First-principles data

AM05 gives Ba2MnNbO6 (space group No. 225) (NSP calculation) an electronic density of states near the Fermi level (within about 0.4 eV) of 0.577 states/eV per atom and a total energy relative to the ferromagnetically initialized calculation of 694.5 meV per Mn atom.
DFT (PBEsol) predicts that MgHfRh4Zn2 (space group No. 123) (P4/mmm configuration, 33% heteroatomic pairs) has an electronic density of states near the Fermi level (within about 0.4 eV) of 0.361 states/eV per atom and an energy measured from that of the P4/mmm ordering with an unlike-pair fraction of 100% of 3.209 meV per atom.
BEEF-vdW gives Pb7Si4C3 (space group No. 160) an electronic density of states near the Fermi level (within about 0.4 eV) of 0.315 states/eV per atom.
DFT-LDA predicts that Au5Co (space group Cmmm) (spins ferromagnetic) has an electronic density of states near the Fermi level (within about 0.4 eV) of 0.955 states/eV per atom, a near-E_F spin polarization of -69.42 % and a maximum local spin moment of 1.645 μB.
DFT (r2SCAN) predicts that VZr5C6 (space group No. 12) has an electronic density of states near the Fermi level (within about 0.4 eV) of 0.261 states/eV per atom.
DFT (PBEsol) gives Mg3Pb3Cu4In4 (space group No. 8) (Cm configuration, 88% heteroatomic pairs) an electronic density of states near the Fermi level (within about 0.4 eV) of 0.351 states/eV per atom.
DFT (r2SCAN) gives V5P6 (space group No. 65) an electronic density of states near the Fermi level (within about 0.4 eV) of 0.503 states/eV per atom, a near-E_F spin polarization of -1.11 % and a maximum local spin moment of 1.642 μB.
LAK gives Zr3PtPdNiAl3 (space group P-62m) an electronic density of states near the Fermi level (within about 0.4 eV) of 0.402 states/eV per atom.
DFT (PBEsol) predicts that Sc4Te3Se (space group No. 221) (Imma configuration, 50% heteroatomic pairs) has an electronic density of states near the Fermi level (within about 0.4 eV) of 0.772 states/eV per atom.
AM05 gives BaCuCrAs2 (space group No. 119) (120° spiral spin structure) an electronic density of states near the Fermi level (within about 0.4 eV) of 0.768 states/eV per atom, a maximum local spin moment of 2.243 μB and a relative energy (ferromagnetic start = 0) of 227.4 meV per Cr atom.
DFT (PBEsol) gives Ga7N2As3Sb2 (space group No. 160) (external pressure of 2 GPa) an electronic density of states near the Fermi level (within about 0.4 eV) of 0.159 states/eV per atom.
r²SCAN+D3(BJ)-ATM predicts that Ti8AgPdZn2 (space group No. 139) has an electronic density of states near the Fermi level (within about 0.4 eV) of 0.661 states/eV per atom.